First-principles data

orthorhombic PbBrCl (Cmmm, no. 65) / PBEsol / harmonic mean of the directional hole effective masses: 0.992 m_e
triclinic ReTe₂Cl₁₂ (P1̄, no. 2), +1.2% uniaxial strain along [001] / B1WC / calculated Eg: 2.09 eV
tetragonal HgSnSe₂ (I4̄2d, no. 122) / LDA / wavenumber of the lowest-lying optical phonon at the Brillouin zone centre (negative if imaginary): -26.48 cm-1
CsOsF6 (R-3m), +1% uniaxial strain along [1-100], other dimensions held / r2SCAN / maximum local spin moment: 2.286 Bohr magnetons / E_strain: -0.163 meV per atom / uniaxial stress σ (positive in tension): 0.331 GPa